Computed values

Task: estimate the DFT-LDA result for an antiparallel bilayer of CdBr2 on InSe midway between AbbA BaC and AbbA CbA stacking (site order bottom to top, uppercase = anion, coherently strained layers) (remark: not checked against measurements).
Answer: relative stacking energy (AbbA BaC set to zero) 15.26 meV per unit cell, interlayer separation measured between the facing planes of atoms 3.124 Å and electrostatic potential step Δφ across the slab (vacuum above minus below) 76.1 mV